According to HSE06, magnesium replacing zinc next to lithium replacing zinc in GaInO₄Zn [#10] (Ga and Zn ordered in rows, charge 0, spin 1/2, about C1 symmetry) has a total spin population on the Ga atoms of -0.01 electrons, a total spin population on the In atoms of 0.00 electrons, a total spin population on the Li atoms of -0.01 electrons, a total spin population on the Mg atoms of 0.00 electrons, a total spin population on the O atoms of 1.02 electrons and a total spin population on the Zn atoms of 0.00 electrons.
At the HSE06 level, osmium replacing gallium in β-Ga₂O₃ [#12] (charge +2, spin 3/2, on the Ga site with 6 O at a mean 2.00 Å, about Cs symmetry) shows a total spin population on the Ga atoms of 0.07 electrons, a total spin population on the O atoms of 0.84 electrons and a total spin population on the Os atoms of 2.09 electrons.
At the DD-PBE0 on HSE06 geometries level, phosphorus replacing nitrogen next to manganese replacing gallium in GaN (charge 0, spin 2, about C3v symmetry) shows a total spin population on the Ga atoms of 0.10 electrons, a total spin population on the Mn atoms of 3.84 electrons, a total spin population on the N atoms of 0.21 electrons and a total spin population on the P atoms of -0.16 electrons.
According to DD-PBE0 on HSE06 geometries, a hydrogen interstitial next to tellurium replacing phosphorus in GaP (charge +1, spin 1/2, about Cs symmetry) (remark: this charge is never the stable one) has a total spin population on the Ga atoms of 0.46 electrons, a total spin population on the H atoms of 0.19 electrons, a total spin population on the P atoms of 0.34 electrons and a total spin population on the Te atoms of 0.01 electrons.
At the PBEsol on HSE06 geometries level, sulfur replacing oxygen next to gallium replacing silicon in alpha-quartz O₂Si (charge +2, spin 1/2, about C1 symmetry) shows a total spin population on the Ga atoms of 0.00 electrons, a total spin population on the O atoms of 0.33 electrons, a total spin population on the S atoms of 0.66 electrons and a total spin population on the Si atoms of 0.01 electrons.